Within rev-vdW-DF2, Rh(100) with adsorbed cyclo-C(O)CHCHCHCHCH is found to have a net Bader charge on the adsorbate of -0.54 e, a work function change on adsorption (one adsorbate per 1.16 nm²) of -0.73 eV and a highest harmonic wavenumber of the adsorbate of 3095 cm-1. Within rev-vdW-DF2, SiCl4 adsorbed on Cl-precovered (9.0 nm⁻²) Si-terminated CoSi2(111) (periodic surface cell of 1.12 square nanometres) (remark: the surface itself rearranges; may include a further rebuilding of the surface) is found to have a net Bader charge on the adsorbate of 0.01 e, a work function change on adsorption of -0.01 eV and a highest harmonic wavenumber of the adsorbate of 595 cm-1. Within rev-vdW-DF2, AlH3(N(CH3)3) adsorbed on Al/Ni-terminated NiAl(110) precovered with 0.6 iPr-amd per nm² (1.64 nm² cell, iPr-amd: N,N'-diisopropylacetamidinate) is found to have a net Bader charge on the adsorbate of 0.38 e, a work function change on adsorption of -0.73 eV and a highest harmonic wavenumber of the adsorbate of 3043 cm-1. Hf(cyclo[CCHCHCHCH])CpCl2 adsorbed on Si-terminated HfSi(210) (axes b < c < a) was studied in rev-vdW-DF2 (remark: an adsorbate's ring lies on the surface, and has nearly left its metal), where its net Bader charge on the adsorbate equals -1.05 e, its work function change on adsorption (one adsorbate per 2.14 nm²) equals -0.35 eV and its highest harmonic wavenumber of the adsorbate equals 3162 cm-1. WF6 adsorbed on α-quartz SiO2(0001) with 9.7 F per nm² (coverage 0.70 per nm², intact) was studied in r2SCAN+rVV10, where its net Bader charge on the adsorbate equals 0.00 e and its vacuum level shift on adsorption equals -0.04 eV. Ni(CH2CHCH2)Cp adsorbed on Si-terminated NiSi2(111) precovered with 2.6 N(CH3)2 per nm² (periodic surface cell of 1.15 square nanometres) was studied in rev-vdW-DF2, where its net Bader charge on the adsorbate equals -0.69 e, its work function change on adsorption equals -0.24 eV and its highest harmonic wavenumber of the adsorbate equals 3154 cm-1. Within rev-vdW-DF2, CHC on Ir(111) with 3.9 preadsorbed C atoms per nm² (periodic surface cell of 1.03 square nanometres) (remark: the layer rearranges into a higher form than its reference, and a lower one may exist; the search may have missed a lower arrangement of the layer) is found to have a net Bader charge on the adsorbate of -0.37 e, a work function change on adsorption of -0.38 eV and a highest harmonic wavenumber of the adsorbate of 3165 cm-1. Within rev-vdW-DF2, H2* on Si-terminated IrSi(011) (b < a < c) at a preadsorbed Si coverage of 7.6 nm⁻² (periodic surface cell of 1.57 square nanometres) is found to have a net Bader charge on the adsorbate of -0.02 e, a work function change on adsorption of 0.00 eV and a highest harmonic wavenumber of the adsorbate of 4237 cm-1. CH4 on GaN(0001) with one in four top Ga atoms left bare and the other three H-capped (coverage 0.95 × 10¹⁴ cm⁻², molecular state) was studied in r2SCAN+rVV10 (remark: the slab has an unscreened polarization field), where its net Bader charge on the adsorbate equals 0.01 e and its vacuum level shift on adsorption equals -0.35 eV. H adsorbed on the Si-terminated (112) surface of tetragonal MoSi2 with 6.5 preadsorbed Br atoms per nm² (periodic surface cell of 1.24 square nanometres) was studied in rev-vdW-DF2 (remark: the surface itself rearranges; the layer has a lower arrangement that the search missed), where its net Bader charge on the adsorbate equals -0.27 e, its work function change on adsorption equals -0.01 eV and its highest harmonic wavenumber of the adsorbate equals 1728 cm-1. Cu(CH3CH(CH2)CH3) adsorbed on Al/Cu-terminated θ-CuAl2(101) was studied in rev-vdW-DF2 (remark: a bond is so stretched that an adsorbate may be little more than its pieces), where its net Bader charge on the adsorbate equals -1.45 e, its work function change on adsorption (one adsorbate per 1.41 nm²) equals -0.31 eV and its highest harmonic wavenumber of the adsorbate equals 3001 cm-1. Within rev-vdW-DF2, SiH2I adsorbed on Ta-precovered (17.7 nm⁻²) Si-terminated TaSi2(10-12) (periodic surface cell of 1.53 square nanometres) (remark: a bond is so stretched that an adsorbate may be little more than its pieces; an adsorbed state may be short-lived; the layer has a lower arrangement that the search missed) is found to have a net Bader charge on the adsorbate of -1.24 e, a work function change on adsorption of 0.39 eV and a highest harmonic wavenumber of the adsorbate of 1287 cm-1. CCO on Mo(321) with 18.9 preadsorbed O atoms per nm² (periodic surface cell of 1.11 square nanometres) was studied in rev-vdW-DF2 (remark: the surface itself rearranges; the layer rearranges into a lower form than its reference; an adsorbed state may be short-lived; may include a further rebuilding of the surface), where its net Bader charge on the adsorbate equals -0.66 e, its work function change on adsorption equals -0.09 eV and its highest harmonic wavenumber of the adsorbate equals 2075 cm-1. adsorbed SiHI2 on the silicon-terminated (10-12) surface of NbSi2 already bearing 7.8 CH3O per square nanometer (periodic surface cell of 1.53 square nanometres) was studied in rev-vdW-DF2 (remark: the surface itself rearranges; includes a transfer of charge that depends on the cell, and is probably overstated), where its net Bader charge on the adsorbate equals -0.68 e, its work function change on adsorption equals 2.15 eV and its highest harmonic wavenumber of the adsorbate equals 1978 cm-1. CCHCH2CHC on Pt(111) was studied in rev-vdW-DF2, where its net Bader charge on the adsorbate equals -0.27 e, its work function change on adsorption (one adsorbate per 1.29 nm²) equals -0.83 eV and its highest harmonic wavenumber of the adsorbate equals 3031 cm-1. CoCp2 adsorbed on hydroxylated monoclinic HfO2(001), with 7.6 bridging OH per nm² (coverage 0.95 per nm², intact) was studied in r2SCAN+rVV10, where its net Bader charge on the adsorbate equals 0.03 e, its vacuum level shift on adsorption equals -0.47 eV and its magnitude of the adsorbate's Hirshfeld spin moment equals 0.96 μB. Within rev-vdW-DF2, WCl5 adsorbed at 3.2 N(CH3)2 nm⁻² precoverage on the Si-terminated tetragonal WSi2(112) surface (periodic surface cell of 1.24 square nanometres) is found to have a net Bader charge on the adsorbate of -1.19 e, a work function change on adsorption of 1.07 eV and a highest harmonic wavenumber of the adsorbate of 353 cm-1. Within rev-vdW-DF2, atomic F adsorbed on Al/Rh-terminated RhAl(110) precovered with 9.9 F per nm² (1.01 nm² cell) (remark: the surface itself rearranges; the layer rearranges into a lower form than its reference; the layer has a lower arrangement that the search missed; the search may have missed a lower arrangement of the layer; may include a further rebuilding of the surface) is found to have a net Bader charge on the adsorbate of -0.89 e, a work function change on adsorption of 0.05 eV and a highest harmonic wavenumber of the adsorbate of 441 cm-1. Ta(CH3OH)(CH3O)4N adsorbed on (10-11)-oriented ε-TaN terminated by nitrogen atoms was studied in rev-vdW-DF2 (remark: some starts fell apart, so it may be short-lived), where its net Bader charge on the adsorbate equals -1.36 e, its work function change on adsorption (one adsorbate per 1.96 nm²) equals -0.73 eV and its highest harmonic wavenumber of the adsorbate equals 3040 cm-1. Within rev-vdW-DF2, CH3CH2CH2 adsorbed on the Al-terminated Ni2Al3(10-11) surface is found to have a net Bader charge on the adsorbate of -0.76 e, a work function change on adsorption (one adsorbate per 1.21 nm²) of -0.04 eV and a highest harmonic wavenumber of the adsorbate of 3000 cm-1. Within rev-vdW-DF2, Al(C2H5)I on the Al-terminated (110) surface of D0₂₃ ZrAl3 (remark: some starts fell apart, so it may be short-lived) is found to have a net Bader charge on the adsorbate of -0.55 e, a work function change on adsorption (one adsorbate per 1.47 nm²) of 0.09 eV and a highest harmonic wavenumber of the adsorbate of 2982 cm-1. Within r2SCAN+rVV10, acetic acid on clean Re(0001) (coverage 0.95 × 10¹⁴ cm⁻², molecular state) (remark: at best metastable, as a reacted form is lower in r2SCAN+rVV10) is found to have a net Bader charge on the adsorbate of -0.08 e and a work function change on adsorption of -0.97 eV. SiH2I2* on Ni/Si-terminated NiSi(111) precovered with 2.6 PF3/nm² (periodic surface cell of 1.16 square nanometres) was studied in rev-vdW-DF2 (remark: it may split as it lands), where its net Bader charge on the adsorbate equals 0.12 e, its work function change on adsorption equals -0.45 eV and its highest harmonic wavenumber of the adsorbate equals 2214 cm-1. TiCl4 adsorbed on Al-terminated γ-TiAl(110) precovered with 8.8 CH3 per nm² (periodic surface cell of 1.37 square nanometres) was studied in rev-vdW-DF2 (remark: the surface itself rearranges; the layer rearranges into a higher form than its reference, and a lower one may exist; the layer has a lower arrangement that the search missed; the search may have missed a lower arrangement of the layer; may include a further rebuilding of the surface; the layer is metastable), where its net Bader charge on the adsorbate equals -1.63 e, its work function change on adsorption equals -0.04 eV and its highest harmonic wavenumber of the adsorbate equals 367 cm-1. Within rev-vdW-DF2, AlCl4/RuAl(110) with mixed Al/Ru termination (remark: some starts fell apart, so it may be short-lived) is found to have a net Bader charge on the adsorbate of -0.65 e, a work function change on adsorption (one adsorbate per 1.01 nm²) of 0.55 eV and a highest harmonic wavenumber of the adsorbate of 546 cm-1. Within r2SCAN+rVV10, MgCp2 adsorbed on fluorinated bixbyite Y2O3(111), with 3.1 bridging F per nm² (coverage 0.52 per nm², intact) (remark: partly dissociated, with a bond stretched by over 18%) is found to have a net Bader charge on the adsorbate of 0.15 e and a vacuum level shift on adsorption of 0.50 eV. adsorbed C2H5 on Ru(0001) bearing 1.3 preadsorbed 1,5-cyclooctadiene (cod) molecules per nm² (1.59 nm² cell, cod: 1,5-cyclooctadiene) was studied in rev-vdW-DF2, where its net Bader charge on the adsorbate equals -0.30 e, its work function change on adsorption equals -0.13 eV and its highest harmonic wavenumber of the adsorbate equals 2987 cm-1. Within r2SCAN+rVV10, MeOH adsorbed on Ge(110), with one H on each top Ge atom (coverage 0.74 × 10¹⁴ cm⁻², molecular state) is found to have a net Bader charge on the adsorbate of -0.01 e and a vacuum level shift on adsorption of -0.08 eV. Ta(NtBu)(NEt2)3 adsorbed on Si0.5Ge0.5(100), with OH on each dimer's Si and H on its Ge, on alternate sides of the row (coverage 0.41 × 10¹⁴ cm⁻², molecular state) was studied in r2SCAN+rVV10 (remark: one random arrangement of the alloy), where its net Bader charge on the adsorbate equals 0.08 e and its vacuum level shift on adsorption equals -0.14 eV. Within r2SCAN+rVV10, MoO2Cl2 adsorbed on bare Nb(110) (coverage 0.81 per nm², intact) (remark: partly dissociated, with a bond stretched by over 18%) is found to have a net Bader charge on the adsorbate of -3.18 e and a work function change on adsorption of -0.45 eV. Within rev-vdW-DF2, Si(CH3)2(CHCH2) adsorbed on Al/Cu-terminated η2-CuAl(001) (axes b < c < a) is found to have a net Bader charge on the adsorbate of -1.70 e, a work function change on adsorption (one adsorbate per 1.23 nm²) of 0.14 eV and a highest harmonic wavenumber of the adsorbate of 3008 cm-1. NF3 on chlorinated rutile TiO2(110) (2.6 terminal Cl and 2.6 bridging Cl per nm²) (coverage 0.87 × 10¹⁴ cm⁻², molecular state) was studied in r2SCAN+rVV10, where its net Bader charge on the adsorbate equals -0.01 e and its vacuum level shift on adsorption equals -0.27 eV.